Formula  Space group  System  Functional  Remark  Calculated energy gap [eV]
Cs6Ag3AuI2  C2  -  HSE  -  2.1
Hf2AgPdCu2  I4/mmm  -  r²SCAN  -  0.0
KZnSb  P-6m2  (11-20) slab, thickness t = 9.0 Å  HSE  -  1.4
Li5Cu  Amm2  -  HISS  doubtful: it relaxed to a cell whose proportions differ from the given one's by over 8%  0.0